We ran HSE06 with spin-orbit coupling where it matters, at 300 K on BiRhS (P213) and found that its m*_DOS,h (HSE06) is 1.27 m_0.